Computed values

- ScZr3N (Pm-3m), (110)-oriented surface, outermost layer half a plane of Zr, subsurface ScZrN: r²SCAN surface relaxation Δz of the outer Zr atoms (relative to the slab center, outward positive) -0.16 Å
- TaSbO4 (Pnna), (110)-oriented surface, outermost layer O, subsurface O, O, Ta and O: r²SCAN surface relaxation Δz of the outer O atoms (relative to the slab center, outward positive) -0.01 Å
- Bi2TiO5 (Pnma), (100)-oriented surface, outermost layer O, subsurface O and Bi: r²SCAN surface relaxation Δz of the outer O atoms (relative to the slab center, outward positive) -0.08 Å
- K2SeBr6 (P4/mnc), (101)-oriented surface, outermost layer Br, subsurface KBr: r2SCAN+rVV10 surface relaxation Δz of the outer Br atoms (relative to the slab center, outward positive) -0.06 Å
- KCa(NH2)3 (P21/c), (001)-oriented surface, outermost layer H, subsurface NH (out of NH3), 2 H (out of NH3), N and K: r²SCAN surface relaxation Δz of the outer H atoms (relative to the slab center, outward positive) 0.45 Å
- MnCrSnO6 (P42nm), (100)-oriented surface, outermost layer 2 O, subsurface O: r2SCAN+U surface relaxation Δz of the outer O atoms (relative to the slab center, outward positive) 0.09 Å
- DyCuSi (P63/mmc), (10-12)-oriented surface, outermost layer CuSi, subsurface 2 Dy: r²SCAN surface relaxation Δz of the outer Cu atoms (relative to the slab center, outward positive) -0.80 Å, surface relaxation Δz of the outer Si atoms (relative to the slab center, outward positive) -0.34 Å
- RhIn2 (P4/mmm), (111) surface, ending in RhIn2 over RhIn2: r²SCAN surface relaxation Δz of the outer In atoms (relative to the slab center, outward positive) 0.20 Å, surface relaxation Δz of the outer Rh atoms (relative to the slab center, outward positive) -0.14 Å
- DyCu4Ag (F-43m), (110)-oriented surface, outermost layer half a plane of Cu, subsurface DyCu2Ag: r²SCAN surface relaxation Δz of the outer Cu atoms (relative to the slab center, outward positive) -0.18 Å
- Ba3BiO6 (P21/c), (010)-oriented surface, outermost layer O, subsurface O and BaO: r²SCAN surface relaxation Δz of the outer O atoms (relative to the slab center, outward positive) -0.53 Å
- Mn2NbAl (Fm-3m), (110)-oriented surface, outermost layer Mn2NbAl, subsurface Mn2NbAl: r²SCAN surface relaxation Δz of the outer Mn atoms (relative to the slab center, outward positive) -0.04 Å, surface relaxation Δz of the outer Nb atoms (relative to the slab center, outward positive) 0.00 Å, surface relaxation Δz of the outer Al atoms (relative to the slab center, outward positive) -0.10 Å
- Sr3AlHO4 (I4/mcm), (100) surface, ending in Sr over 2 O: r²SCAN (remark: The ionisation energy lies outside the usual range, so it may be wrong; The electron affinity lies outside the usual range, so it may be wrong) surface relaxation Δz of the outer Sr atoms (relative to the slab center, outward positive) -0.22 Å